monoclinic CaMgH4 (100) (P21/m, No. 11), 11.5 Å slab by PBE+D4 => ionization potential (IP) 5.81 eV
InLiO, (110)-oriented film, thickness t ≈ 9 Å (ordered-cell indices) by WC => density of electronic states g(E) within roughly 0.2 eV on either side of the Fermi level 0.163 states/eV per atom
tetragonal Pd6ZnPb (P4/mmm, No. 123), neutral Pd vacancy defect (site 2 of 2), simulation box of 32 atoms by r2SCAN => density of electronic states g(E) within roughly 0.4 eV on either side of the Fermi level 0.749 states/eV per atom
orthorhombic WMoSe4 (Pmmn, No. 59) by optB88-vdW => average volume per atom 21.4 Å³/atom
tetragonal Hf5CN4 (110) (I4/m, No. 87), 20.4 Å slab by PBE => E_surf 2.04 J m⁻²
trigonal InGaNAs (11-20) (P3m1, No. 156), 5.6 Å slab by PBE+D3(BJ) => calculated minimum direct band gap 0.795 eV
rock-salt AgBr (001) (Fm-3m, No. 225), 11.7 Å slab by r2SCAN (remark: doubtful: it includes the strain energy of another functional's geometry) => E_surf 0.21 J m⁻²
2H-PbI2, atomically thin sheet, 2-layer stack by LDA => mh* (harmonic average over directions) 1.868 m_0
V2AlC MAX phase, neutral Al vacancy defect, simulation box of 32 atoms by revTPSS => density of electronic states g(E) within roughly 0.4 eV on either side of the Fermi level 0.618 states/eV per atom
tetragonal TiNbO4 (P-421m, No. 113), neutral Ti antisite on the Nb site, simulation box of 24 atoms by rSCAN (remark: doubtful) => density of electronic states g(E) within roughly 0.4 eV on either side of the Fermi level 0.450 states/eV per atom
Ge3Si6C (Cm), neutral Si vacancy (site 5 of 6), 30-atom cell, from the pure elements by PBEsol => formation energy 2.13 eV
trigonal TiCrSb2 (10-10) (P-3m1, No. 164), 14.0 Å slab by PW91 (remark: doubtful: it includes the strain energy of another functional's geometry) => E_surf 1.03 J m⁻²
trigonal In3Al2GaN6 (P31m, No. 157) by PBE+D3(BJ) (remark: doubtful: it includes the strain energy of another functional's geometry) => formation energy referenced to the P3m1 phases of InGaN2 and InAlN2 -2.404 meV/atom
InGaAl2O6 (R3), neutral O interstitial, 40-atom cell, from the pure elements by r2SCAN (remark: doubtful: it includes the strain energy of another functional's geometry) => formation energy 2.62 eV
monoclinic InAl4P5 (Cm, No. 8), neutral Al vacancy defect (site 2 of 4), simulation box of 30 atoms by PBE => mean outward relaxation of the nearest neighbours around the defect -0.007 Å, maximum host-atom displacement Δr_max 0.107 Å
rhombohedral GeSiCSn (11-20) (R3m, No. 160), 7.5 Å slab by PBEsol => ionization potential (IP) 4.55 eV
rhombohedral CdSnS3 (R-3, No. 148) by PBE => calculated minimum direct band gap 0.507 eV
trigonal Cu2InAlO4 (P-3m1, No. 164), neutral Cu antisite on the In site, 32 atoms per supercell, pure elements as reference by revPBE+D3(BJ) (remark: doubtful: it includes the strain energy of another functional's geometry) => formation energy 2.54 eV
tetragonal Li2ClF (110) (P4/mmm, No. 123), 21.2 Å slab by AM05 => CBM depth below vacuum 0.80 eV
CGeSi6 (P3m1), (11-20) surface, 3.7 Å film by PET-MAD-S 1.6 (machine-learned potential) => E_surf 0.79 J m⁻²
CdHgAsI (R3m) by MACE-MPA-0 (machine-learned potential) (remark: doubtful: the cell is unstable against strain in DFT) => single-crystal elastic constant C11 34.89 GPa, single-crystal elastic constant C12 22.06 GPa, single-crystal elastic constant C13 3.50 GPa, single-crystal elastic constant C33 22.24 GPa, single-crystal elastic constant C44 -18.83 GPa
rhombohedral Mg2Zn3Te5 (R3m, No. 160), substitutional Cl on the Te site (site 4 of 5), substitution level 1/20 by PBEsol => calculated largest Eg near the Fermi energy 1.060 eV, calculated HOMO-LUMO gap 0.000 eV
trigonal InGaP2 (11-20) (P3m1, No. 156), 8.0 Å slab by PBEsol => E_surf 0.61 J m⁻²
trigonal InAl2As3 (11-20) (P3m1, No. 156), 8.3 Å slab by SCAN => ionization potential (IP) 5.45 eV